## surface step Mo(acac)3* → Mo(acac)2* + acac* on a slab of Mo(110) carrying 4.6 preadsorbed CH3 per nm², 1.75 nm² cell, acac: acetylacetonate
r2SCAN+rVV10//rev-vdW-DF2 results
remark: the same calculation in rev-vdW-DF2 missed its lab check on clean surfaces' barriers; it binds differently on the clean surface
transition-state energy relative to that on the clean surface, both referenced to the gas phase: 4.05 eV

## reaction Rh(acac)(CO)2* → Rh(acac)(CO)* + CO* on Rh(211) precovered with 7.9 NH per nm², 1.78 nm² cell, acac: acetylacetonate
RPBE//rev-vdW-DF2 results
remark: the barrier may be too high, as the path starts above the reactants' lowest state; the layer rearranges into a higher form than its reference, and a lower one may exist; it binds differently on the clean surface
transition-state energy relative to that on the clean surface, both referenced to the gas phase: 2.19 eV